Task: estimate the vdW-DF-cx result for α-Ti3Au.
Answer: formation energy per atom -0.3 eV per atom

Task: estimate the SevenNet-0 (machine-learned potential) result for Au2CuSn [R3m].
Answer: compression modulus 89 GPa

Task: estimate the PBEsol result for Co4Cu5 [I4/mmm].
Answer: formation energy per atom 0.1 eV per atom

Task: estimate the PBEsol result for SrPtGe [P213].
Answer: electronic DOS in a window of about ±0.4 eV centered on the Fermi energy 0.273 states/eV per atom

Task: estimate the PBEsol result for Lu2Pt2O7 [Fd-3m].
Answer: computed band-gap energy 1.6 eV

Task: estimate the HSE06 result for Pb7STe6 [R-3m].
Answer: computed band-gap energy 1.1 eV

Task: estimate the PBEsol result for Ni5Ge [C2/m] (+2% biaxial strain in the (100) plane).
Answer: net magnetic moment μ 0.1 μB per atom

Task: estimate the PET-MAD-S 1.6 (machine-learned potential) result for KLaI4 [P4/mmm] (remark: without LO-TO splitting).
Answer: highest optical phonon frequency at Γ 131 cm^-1

Task: estimate the PBEsol result for Li2HgSiS2Se2 [Aem2].
Answer: CBM effective mass 0.27 m₀

Q: What does PBEsol give for SrAl2TiO6 [R32] (on the lattice of SrAl2ZrO6)?
A: The CBM effective mass is 1.39 m₀.

Q: What does rev-vdW-DF2 give for CI5NS2 [P-1]?
A: The mean atomic volume is 36 Å^3/atom.

Q: What does OFR2 give for PdSi [Pm-3m] (external pressure of 3 GPa)?
A: The electronic DOS in a window of about ±0.2 eV centered on the Fermi energy is 0.321 states/eV per atom, the average Fermi velocity is 9.563 10⁵ m/s and the enthalpy difference with respect to the Pnma structure is 310.2 meV atom⁻¹.

Task: estimate the AM05 result for CdPb4Se3Te2 [Cm].
Answer: mean atomic volume 30 Å^3/atom

Q: What does PBEsol give for Sn6SSeTe4 [Cm]?
A: The average Sn-site bond length (first coordination sphere) is 3.029 Å.

Q: What does r2SCAN+SOC give for Mo4CuGeC2 [P-6m2]?
A: The formation energy per atom is 0.0 eV per atom.

Q: What does LDA give for ZrNi8 [I4/mmm] (no spin) (remark: doubtful: it includes the strain energy of another functional's geometry)?
A: The total energy minus that of the run with ferromagnetic starting moments is -2.66 meV per Ni atom.

Q: What does r2SCAN give for ordered Ba1.5Sr0.5NiPO6 [P-4m2]?
A: The refractive index at 589 nm is 1.928, the refractive index at 193 nm is 2.059 and the extinction coefficient at 193 nm is 0.190.

Q: What does TASK give for Pd3Pt9Al4 [Amm2]?
A: The electronic DOS in a window of about ±0.4 eV centered on the Fermi energy is 0.511 states/eV per atom.

Task: estimate the PET-MAD-S 1.6+D3(BJ) (machine-learned potential) result for ScInBr6 [Fm-3m].
Answer: isotropic shear modulus μ (Hill approximation) 15.49 GPa, E_VRH 40.72 GPa, elastic stiffness c11 78.59 GPa, elastic stiffness c12 15.50 GPa, elastic stiffness c44 9.21 GPa and Poisson's ratio (Voigt–Reuss–Hill average) 0.314

Q: What does MACE-MPA-0 (machine-learned potential) give for ordered CaHf0.5Zr1.5Ir2 [C222]?
A: The formation energy per atom is -0.7 eV per atom.

Task: estimate the rMS-RPBEl result for Cr3Ir [Pm-3n] (at 10 GPa).
Answer: electronic DOS in a window of about ±0.2 eV centered on the Fermi energy 1.360 states/eV per atom

Q: What does MACE-MPA-0 (machine-learned potential) give for ordered Sn0.2Ge0.8Se0.6Te0.4 [I4mm] ((110)-plane biaxial strain: -2%)?
A: The total energy per atom referenced to zero strain is 7.574 meV atom⁻¹ and the average in-plane stress (tensile positive) is -2.463 GPa.

Q: What does PBEsol give for MnNi3Te2Se2 [Cmm2]?
A: The formation energy per atom is -0.3 eV per atom.

Q: What does HSEsol give for ordered Ba0.5Sr0.5TiO3 [P4mm] ((001)-plane biaxial strain: +1.6%)?
A: The computed band-gap energy is 3.1 eV.
In experiments on Ba0.5Sr0.5TiO3 (alloy, Pm-3m), the optical gap is 3.05 eV (film, spin-coated at 5500 rpm on Si, annealed at 850 C, Tauc plot from reflectance).